β-Si3N4(0001) (NH2: 6.0 nm⁻², NH: 6.0 nm⁻²), etch step (*N)SnF3 + HF(g) + H2O(g) → *NH + H2O(g) + SnF4(g) (HF breaking the last Sn-N back bond, with H2O as the proton's relay; once the site has reacted with 2 HF; Sn in place of the reacting Si atom; the site also has a dative bond to *NH; the site also has a dative bond to *NH2), A_cell = 1.50 nm² by r2SCAN+rVV10 (remark: a proton is already shared or passed in the adsorbed state; the saddle covers only part of the step) → ΔZPE‡ (relative to the adsorbed state) 0.05 eV
clean Ge(001)-2×1, reaction Si3H8(g) → Si3H7* + H* (dissociative adsorption) at neighbouring atoms of two dimers in one row (bare Ge and bare Ge), 2.56 nm² cell by r2SCAN+rVV10 → ΔZPE‡ (transition state minus adsorbed state) -0.08 eV, difference in zero-point energy between the transition state and the separated reactants -0.05 eV, change in the pre-reaction adsorption energy on including ZPE 0.02 eV, ZPE correction to the reaction energy, separated reactants → product 0.02 eV
4H-SiC(0001) surface with each topmost Si atom terminated by one H atom, etch step (*C)Si(OH)3 + H2O(g) → *CH + Si(OH)4(g) (H2O breaking the last Si-C back bond; once the site has reacted with 2 H2O), A_cell = 0.98 nm² by r2SCAN+rVV10 (remark: on the hexagonally stacked one of this polytype's two terraces) → ΔZPE‡ (relative to the adsorbed state) 0.01 eV, zero-point correction to the barrier measured from the separated reactants 0.12 eV, ZPE(adsorbed reactant state) − ZPE(separated reactants) 0.11 eV
Cl-passivated Si(001)-2×1, reaction P(SiH3)3(g) + Cl* → P(SiH3)2* + SiH3Cl(g) (exchange with a surface group; the two bonds swap partners) at a surface Si atom, A_cell = 2.36 nm² by r2SCAN+rVV10 → zero-point correction to the barrier height measured from the adsorbed reactants 0.07 eV, zero-point vibrational energy (ZPVE) correction to the transition state energy with respect to the isolated reactants 0.07 eV, vibrational zero-point contribution to the adsorption energy ΔE_ads in the pre-reaction complex 0.01 eV, ZPE correction to the reaction energy from separated reactants to separated products 0.04 eV
hydroxylated (010) surface of β-Ga2O3 with terminal and bridging OH densities of 5.8 and 5.8 nm⁻², respectively, reaction O-ZnCl* + H2O → O-Zn(OH)* + HCl (co-reactant's ligand exchange; following O-H* + ZnCl2 → O-ZnCl* + HCl; the grafted Zn is bonded to one O and two OH of the surface), in-plane supercell area 1.37 nm² by r2SCAN+rVV10 (remark: the reference surface relaxed to a lower form) → ΔZPE‡ (transition state minus adsorbed state) -0.13 eV, difference in zero-point energy between the transition state and the separated reactants -0.01 eV, change in the pre-reaction adsorption energy on including ZPE 0.12 eV, ZPE correction to the reaction energy, separated reactants → separated products -0.04 eV
bare Re(0001) surface, reaction W(CO)6 → W(CO)5* + CO* (dissociative adsorption), in-plane supercell area 1.05 nm² by r2SCAN+rVV10 (remark: the saddle may be that of another motion) → ΔZPE‡ (transition state minus adsorbed state) 0.02 eV, difference in zero-point energy between the transition state and the separated reactants -0.09 eV
hydroxylated bixbyite In2O3(111) with 3.4×10¹⁴ cm⁻² bridging OH groups, reaction O-H* + InMe2(dmp) → O-InMe2* + NMe2Pr (first ligand exchange; dmp = 3-dimethylaminopropyl), in-plane supercell area 1.78 nm² by r2SCAN+rVV10 → ΔZPE‡ (transition state minus adsorbed state) -0.09 eV, difference in zero-point energy between the transition state and the separated reactants -0.10 eV, ZPE correction to the reaction energy, separated reactants → separated products 0.03 eV
(101) α-cristobalite SiO2 bearing 4.9 CH3 groups bonded to Si per nm², etch step (*O)3Si(CH3) + HF(g) + HF(g) → (*O)2SiF(CH3) + *OH + HF(g) (HF breaking the Si-O back bond, with a second HF as the proton's relay), A_cell = 1.63 nm² by r2SCAN+rVV10 (remark: the saddle covers only a later part of the step) → ΔZPE‡ (relative to the adsorbed state) 0.04 eV, zero-point correction to the barrier measured from the separated reactants 0.19 eV
amorphous Si2N2O terminated with 1.7 NH2, 3.4 OH and 3.4 NH groups per nm², etch step (*O)SiF3 + HCl(g) → *OH + SiClF3(g) (HCl breaking the last Si-O back bond; once the site has reacted with 2 HF; the site also has a dative bond to *NH2), the Si whose 1.77 Å bond is severed, initially bonded to F (1.64, 1.64, 1.67 Å), N (1.75 Å) and O (1.77 Å), simulation cell of 1.18 nm² by r2SCAN+rVV10 (remark: a proton is already shared or passed in the adsorbed state; one patch of a glass that a learned potential made; one site of one small amorphous model; other bonds change too; the reference surface relaxed to a lower form; the surface is metastable, as it has a lower form) → ΔZPE‡ (relative to the adsorbed state) -0.18 eV, ZPE(adsorbed reactant state) − ZPE(separated reactants) 0.16 eV
pristine rutile TiO2(110), ligand transfer O* + COCl2 → O-COCl* + Cl*, which hands Cl to a top Ti atom (originally bonded to 5 O), 1.15 nm² slab cell by r2SCAN+rVV10 (remark: sensitive to the slab's thickness) → zero-point energy correction to the activation barrier, relative to the adsorbed state -0.03 eV, ΔZPE‡ (separated reactants → TS) 0.01 eV, ZPE contribution to the adsorption energy of the unreacted adsorbed state 0.04 eV, ZPE correction to the reaction energy (separated reactants → product) 0.07 eV